DFT results

crystal	symmetry	case	method	remark	result
HfZr₇S₄	Cm, monoclinic	-	DFT (r2SCAN)	-	volumetric mass density 6.453 g/cm³; mean nearest-neighbour (NN) spacing 2.645 Å; unit cell dimension a 24.52 Å; unit-cell edge length b 3.434 Å; c 5.954 Å; conventional unit cell angle β 104.0 deg
A15 Ti₃Pt	-	Ge-on-Ti substitution (Ge_Ti), 1/24 substitution	DFT-PBEsol	-	substitutional energy -0.23 eV
Pt₆AuGa	P4/mmm, tetragonal	Li-on-Au substitution (Li_Au), 1/4 substitution	DFT-PBEsol	-	near-Fermi-level density of states (DOS, window half-width ≈ 0.4 eV) 0.828 states/eV per atom
(112̄0) Zr₂SbP surface	P6₃/mmc, hexagonal	7.6 Å slab	DFT (r2SCAN)	-	E_vac − E_F 4.03 eV
Bi₂Ge₃O₉	P6₃/m, hexagonal	Se-on-Ge substitution (Se_Ge), 1/6 substitution	hybrid DFT (HSE06)	-	unit cell dimension a 7.214 Å; c 9.959 Å; average of the 4 shortest interatomic distances from the doping site 1.975 Å; volumetric strain based on volume per atom 1.258 %
Pb₅Se₂Te₃	I4/mmm, tetragonal	-	DFT (LDA)	-	volume 30.1 Å³ per atom
Pb3CdSeTe3	Cm	(010) surface, 8.8 Å film	HISS	-	electron affinity (EA) 3.87 eV
Ta₄Cr₉	R3̄m, rhombohedral	neutral C interstitial (Cᵢ), supercell of 52 atoms	DFT (r2SCAN)	-	near-Fermi-level density of states (DOS, window half-width ≈ 0.4 eV) 0.800 states/eV per atom
(112̄0) Ru₂Ni₃Cu₂ surface	R3̄m, rhombohedral	6.5 Å slab	r2SCAN+rVV10	-	net spin moment 0.36 μB per atom
CoNi2Si6	C2/m	(100) surface, 7.6 Å film	DFT (r2SCAN)	-	mean nearest-neighbour (NN) spacing 2.300 Å; geometric slab thickness excluding atomic radii 5.782 Å; closest atom–atom distance 2.254 Å
Ta3Pt4	-	(110) film, about 7 Å thick, with Nb for the outermost Ta	EV93	-	E_vac − E_F 4.02 eV
CaMo₂O₄	Imma, orthorhombic	Cr-on-Mo substitution (Cr_Mo), 1/8 substitution	GAM	doubtful: it includes the strain energy of another functional's geometry	substitutional energy -1.40 eV
PdPt₃P₂Te₆	C2/m, monoclinic	-	hybrid DFT (HSE06)	doubtful: it includes the strain energy of another functional's geometry	mixing energy relative to Pd₂PTe₃ and Pt₂PTe₃ in the P3̄m1 structure 3.362 meV per atom
RbNaO	P4/nmm	neutral Rb vacancy, 24-atom cell, from the pure elements	DFT-PBEsol	-	defect formation enthalpy ΔH_f 1.72 eV
Mg₂CrMn₃S₈	R3̄m, rhombohedral	-	DFT (LDA)	-	near-Fermi-level density of states (DOS, window half-width ≈ 0.4 eV) 0.661 states/eV per atom; spin polarization near the Fermi level 30.52 %; maximum local spin moment 4.034 μ_B
Ti₄NiPt₃Ge₄	P4̄3m, cubic	-	DFT (r2SCAN)	-	incompressibility 164 GPa